First-principles data

crystal, symmetry, case, functional, calculated band gap [eV]
Hg3SeTe2, P-4m2, keeping the Cd3SeTe2 lattice, HSE, 0.00